MEAM (force field) run on Fe3Mn [No. 65] finished: volume = 11.9 Å^3/atom
GGA-PBEsol run on cubic SrF2 [Fm-3m], S substituting for F, 1 in 16 finished: substitution energy E_sub = 7.15 eV
GGA-PBEsol run on PdSSe [No. 29], (1 0 0) slab, thickness t = 5.7 Å finished: average distance from each atom to its closest neighbor = 2.252 Å, distance between the top and bottom atomic planes of the slab = 4.096 Å, minimum nearest-neighbour distance = 2.184 Å
PBE+D4 run on ordered Na0.5K0.5Cl [No. 123], neutral potassium interstitial (K_{i}), vs. pure elements, 32 atoms/cell finished: formation energy E_f = 1.75 eV
GGA-PBEsol run on BaSb2O6 [P-31m], neutral O vacancy, 27-atom cell, from the pure elements finished: formation energy E_f = 3.72 eV
r²SCAN run on InSn [P4/mmm], (110) surface, 11.7 Å film finished: work function φ = 4.16 eV
RPBE run on R-niobium pentoxide, (1 0 0) slab, thickness t = 6.4 Å finished: calculated direct gap Eg,dir = 2.782 eV [experiment: bulk Nb2O5 (orthorhombic, Pbam): band gap 3.5 eV]
r2SCAN+rVV10 run on NbFeSb [F-43m], (110) surface, 12.6 Å film (remark: doubtful) finished: γ_surf = 2.38 J/m^2